Simulation summary

r2SCAN+rVV10 on r2SCAN geometries run on SiO2 [P3121], cleavage on the (01-11) plane, α-quartz structure, with a stepped cut in a cell of 7.31 × 9.83 Å at 110° (remark: not checked against measurements; the slab may have begun to change phase, so it may depend on the thickness; the clean faces are a reconstruction, which may need heat to form; may depend on the slab's thickness; the indices depend on the axes' setting, which may be turned 180° about c from the usual one) finished: relaxed cleavage energy (sum over both faces, most stable structure found in r2SCAN) = 2.48 J/m^2
PBEsol on rescaled r2SCAN geometries run on Ru [P63/mmc], cleavage on the (11-22) plane, cut between atomic planes 1.14 Å apart (remark: not checked against measurements) finished: ideal work of separation to form two surfaces relaxed with (1×1) periodicity = 7.28 J/m^2, unrelaxed work of separation (both surfaces combined) = 7.60 J/m^2, σ_max of the rigid traction–separation curve (estimated at the r²SCAN peak position) = 46.8 GPa
RPBE on rescaled r2SCAN geometries run on Mo [Im-3m], cleavage through a sheet of Rh on Mo sites in the (100) plane, 2.52 Rh per nm² or 1 per 4 primitive cells of the plane, neutral cell, cut between atomic planes 1.58 Å apart (remark: not checked against measurements; may be of another magnetic state) finished: energy per unit cross-sectional area to cleave into two relaxed surfaces = 5.22 J/m^2
DFT-r2SCAN run on cubic iridium [Fm-3m], cleavage through a sheet of Li on Ir sites in the (111) plane, lithium sheet concentration 3.91/nm², equivalent to 1 in every 4 primitive planar cells, neutral supercell, split at an interlayer distance of 2.22 Å (remark: not checked against measurements) finished: energy per unit cross-sectional area to cleave into two relaxed surfaces = 5.05 J/m^2